1. Nb3Mo (Fm-3m): r²SCAN total magnetic moment per atom 0.00 Bohr magnetons per atom
2. TaVGeC (#164): r²SCAN enthalpy of formation -0.51 eV/atom
3. Ga2GeO5 (#58): r2SCAN+rVV10 enthalpy of formation -2.02 eV/atom
4. (10-14) Zr2TiN surface (#166), slab: large: r²SCAN hydrogen adsorption energy calculated with the r²SCAN functional -1.47 eV, OH adsorption energy (r2SCAN) -2.998 eV, difference in adsorption energy (H minus OH) at the r2SCAN level 1.52 eV
5. MoRu3 (#187), single arsenic impurity atom: r²SCAN solution enthalpy ΔH_sol of arsenic -0.41 eV, heat of solution of arsenic at its solubility limit 0.30 eV, ΔV_rel(As) -0.9 Å3
6. Zr2TiO6 (#14): r²SCAN theoretical density 5.18 g/cm^3, energy relative to competing phases 47 meV per atom, energy of cohesion 7.23 eV/atom
7. Ba3V4O13 (#15): an optimally tuned hybrid with spin-orbit coupling computed electronic band gap 5.48 eV
8. Ga2Si3O9 (P63/mcm): r²SCAN static relative permittivity 12.3
9. SnBr4 (#14): r2SCAN+rVV10 total magnetic moment per atom 0.00 Bohr magnetons per atom
10. RuRh16Pt7 (Cm): r²SCAN total magnetic moment per atom 0.00 Bohr magnetons per atom
11. ordered GaTe0.5S0.5 (#156): an optimally tuned hybrid with spin-orbit coupling computed electronic band gap 1.79 eV
12. ordered Sn0.8Ge0.2Te0.8Se0.2 (#160): the study of doping limits (r2SCAN, against HSE06's band edges) n-type doping limit below the conduction band minimum 0.628 eV, p-type doping limit relative to the valence band maximum -0.55 eV
13. Cu4ZrTe4 (I-42m), (101) surface: r²SCAN VBM depth below vacuum 4.86 eV
14. Ni3Pt4Al (#139): r²SCAN total magnetic moment per atom 0.41 Bohr magnetons per atom
15. LiNi3O4 (#2): r²SCAN modulus of rigidity 88 GPa, Young's modulus 225 GPa
16. TiTa2N4 (#63): r²SCAN theoretical density 10.45 g/cm^3, energy relative to competing phases 141 meV per atom, energy of cohesion 6.99 eV/atom, D(EF) 0.28 per eV per atom
17. Sr15Ta15BO45 (#12), nonmagnetic calculation: r²SCAN computed electronic band gap 0.00 eV
18. PbTa3S6 (P63/mcm): r²SCAN modulus of rigidity 45 GPa, Young's modulus 112 GPa
19. Ag2Ta4O11 (R-3c): HSE mean atomic volume 12.1 Å^3/atom
20. (111) Ag2CuAsSe4 surface (#121): r2SCAN+rVV10 E_surf 0.38 J/m2
21. Fe2CoPt5 (Pbam), neutral Fe vacancy, Fe-rich: r²SCAN E_form 1.74 eV
22. Ba2Ni3 (#164): rev-vdW-DF2 computed electronic band gap 0.00 eV
23. ZrPd5Si (#123): RPBE (remark: −0.53 eV on another face) DFT (RPBE) adsorption energy for H* -0.30 eV
24. Hf3MnFe8 (#156): r²SCAN site magnetic moment (max.) 3.63 μ_B, saturation magnetic polarisation Js 1.32 T, absolute spin polarisation at the Fermi level 18 %, lowest energy among non-FM spin configurations, referenced to FM 65 meV per magnetic atom
25. (105) KAg2Te2 surface (#139): r2SCAN+rVV10 E_surf 0.38 J/m2
26. NaIn7Si4F24 (#215): PBE0 theoretical density 3.74 g/cm^3, energy relative to competing phases 24 meV per atom
27. Be26PdSe27 (#216): HSE computed electronic band gap 0.00 eV
28. Y4CoTe (#62): r2SCAN+rVV10 computed electronic band gap 0.00 eV
29. Ni2CuB (C2/m), (001) surface, no spin: RPBE E_surf 1.43 J/m2
30. Mo2MnB2 (P4/mbm), (110) surface: r²SCAN E_surf 3.37 J/m2
31. ordered Cd0.125Zn0.875O (#8), V(O)⁰ defect, under oxygen-rich conditions: r²SCAN E_form 3.24 eV
32. Mn5Fe (#123), elements: metals: r²SCAN formation energy of the most stable exchange antisite pair 0.17 eV